1. SrMnGe [P4/nmm], (100) surface, 7.9 Å film: HSE12 computed band gap 0.0 eV
2. Zn4Cu4Hf [I4/mmm], (100) facet, 16.8 Å film: HSE06 hybrid DFT computed band gap 0.0 eV
3. In5NAsPSb2 [Pm]: DFT-LDA computed band gap 0.0 eV
4. Mo2W2NbS10 [Cm], isolated sheet, 1 layer: HSEsol computed band gap 0.0 eV
5. Ta2Mo5 [R-3m], (10-11) surface, 7.6 Å film: MGGAC computed band gap 0.0 eV
6. Al3PdZr2 [P63/mmc], (10-10) facet, 13.9 Å film: GAM computed band gap 0.0 eV
7. Mn2MgCl6 [C2/m]: r2SCAN meta-GGA (remark: not the ground state) computed band gap 2.9 eV
8. Zr4CuSe4S4 [F-43m], (001) surface, 10.4 Å film: HSEsol computed band gap 0.0 eV
9. MgZr3Rh4 [R-3m], (11-20) surface, 11.4 Å film: HSE06 hybrid DFT computed band gap 0.0 eV
10. CoNiCuAl2 [P3m1], (11-20) surface, 3.9 Å film: vdW-DF2 computed band gap 0.0 eV
11. Zn2BeTe3 [Imm2], (100) facet, 10.4 Å film: r²SCAN+rVV10 computed band gap 2.2 eV
12. Rb2CaBr4 [C2/m], (100) surface, 12.2 Å film: DFT-LDA computed band gap 3.9 eV
13. CsNaPo [P4/nmm]: DFT-LDA computed band gap 1.4 eV
14. SnGa2Te [I-42d], (110) facet, 6.5 Å film: HSE06 hybrid DFT computed band gap 0.3 eV
15. Ga4Ag2Sc3 [C2/m], (001) facet, 21.8 Å film: HISS computed band gap 0.0 eV
16. Ba4SiGe [R-3m], (11-20) facet, 13.9 Å film: DFT (PBEsol) computed band gap 0.0 eV